Simulation summary

1. CuAs<sub>2</sub>O<sub>6</sub> (space group C2/c): r²SCAN+U ΔE<sub>f</sub> -1.24 eV/atom